Crystal, Space group, Theory, Result, lab value
GaGd3S6, "P21/c, monoclinic", DFT (PBE), mean atomic volume 22.6 Å3/atom, -
MnO, Pmn21, r2SCAN+U, heat of formation -1.95 eV atom⁻¹, "MnO (cubic, Fm-3m): formation enthalpy = -385 kJ/mol (298 K)"
Ga2Ca, "P63/mmc, hexagonal", r2SCAN meta-GGA, shear modulus 48 GPa; Young's modulus E 112 GPa, -
PO2, "Pmn21, orthorhombic", r2SCAN+rVV10, mass density 2.44 g/cc; energy relative to competing phases 102 meV per atom; E_coh 5.00 eV atom⁻¹, P2O4 (phase not stated): density = 2.54 g/cm³ (molecular formula P4O8)
HgNb3, "Pm-3n, cubic", r2SCAN meta-GGA, mean atomic volume 18.4 Å3/atom, -
Ru3SnSr4O12, "P21/c, monoclinic", r2SCAN meta-GGA, heat of formation -2.14 eV atom⁻¹, -
brandtite (Ca2Mn(AsO4)2·2H2O), -, r2SCAN+U+rVV10, mass density 3.67 g/cc; energy relative to competing phases -19 meV per atom, density = 3.67 g/cm³ (brandtite)
Ac3Te2I5, "P21/m, monoclinic", r2SCAN+D4, mass density 6.10 g/cc; energy relative to competing phases 51 meV per atom, -